Calculated properties

crystal  symmetry  theory  ΔHf [eV atom⁻¹]
Ag3Zn3Pb2  Pmm2, No. 25  PET-OMat-S (machine-learned potential)  0.1